Simulation summary

With r2SCAN, we obtain for CaCuAl6 [P4/mmm] a reflectance at a wavelength of 450 nm of 66 %, a reflectance at a wavelength of 550 nm of 61 %, a reflectance at a wavelength of 633 nm of 55 % and a reflectance at a wavelength of 650 nm of 55 %.
Calculations on RhMg₂Li [Fm-3m, #225] with r2SCAN yield a reflectance at a wavelength of 450 nm of 54 %, a reflectance at a wavelength of 550 nm of 67 %, a reflectance at a wavelength of 633 nm of 70 % and a reflectance at a wavelength of 650 nm of 70 %.
With r2SCAN, we obtain for Heusler MnRh₂Ge [Fm-3m, #225] a reflectance at a wavelength of 450 nm of 43 %, a reflectance at a wavelength of 550 nm of 45 %, a reflectance at a wavelength of 633 nm of 46 % and a reflectance at a wavelength of 650 nm of 47 %.
With r2SCAN, we obtain for Ga₄Pt₆Y [P-6m2, #187] a reflectance at a wavelength of 450 nm of 48 %, a reflectance at a wavelength of 550 nm of 52 %, a reflectance at a wavelength of 633 nm of 55 % and a reflectance at a wavelength of 650 nm of 55 %.